Calculated properties

r2SCAN predicts that Nb10Ge6N in P-31m has an occupation n_2p per N atom of 4.0 and a DOS-weighted average of E − E_F over occupied N 2p states of -6.06 eV.

r2SCAN gives BaMg2In in P4/nmm a V/N of 33 Å3/atom.

r2SCAN predicts that K5TlMo4O16 in P2/m has an occupation n_4d per Mo atom of 3.5, a Mo 4d-band center vs. VBM (occupied states) of -3.35 eV, an occupation n_2p per O atom of 4.8 and an O 2p-band center vs. VBM (occupied states) of -1.70 eV.

r2SCAN gives Rh5Zn2InB2 in P4/mbm a main component V_zz of the EFG tensor at Zn of -0.89 ×10²¹ V/m², an EFG asymmetry parameter η at the Zn site of 0.02, an absolute value of the nuclear quadrupole coupling constant of zinc of 2.62 MHz, a maximum zinc nuclear quadrupole resonance (NQR) frequency of 0.787 MHz, a main component V_zz of the EFG tensor at In of 1.62 ×10²¹ V/m² and an EFG asymmetry parameter η at the In site of 0.00.

r²SCAN+U gives Sr3CoNbO7 in Cm a Nb–O nearest-neighbor distance of 1.89 Å, a Co–O nearest-neighbor distance of 1.94 Å and a Sr–O nearest-neighbor distance of 2.34 Å.

r2SCAN gives La3Pd2Au4 in C2/m a wavelength of the dip in reflectivity of 580 nm and a reflectance at the dip of 34 %.

r²SCAN+rVV10 predicts that C2H8N4O4S2 in P-1 has an average partial charge on carbon by Bader partitioning of 1.30 e, an average partial charge on hydrogen by Bader partitioning of 0.52 e, an average partial charge on oxygen by Bader partitioning of -1.40 e, an average partial charge on nitrogen by Bader partitioning of -1.31 e and an average partial charge on sulfur by Bader partitioning of 2.03 e.

r²SCAN+U predicts that MnGe(SO4)3 in R3c has an occupation n_3d per Mn atom of 5.1, a Mn 3d-band center vs. VBM (occupied states) of -1.54 eV, an occupation n_4s per Ge atom of 0.6, a Ge 4s-band center vs. VBM (occupied states) of -11.45 eV, an occupation n_4p per Ge atom of 1.1 and a Ge 4p-band center vs. VBM (occupied states) of -8.52 eV.